When Zn2LaCu (F-43m) is calculated with DFT (LDA), the formation energy is -0.15 eV atom⁻¹.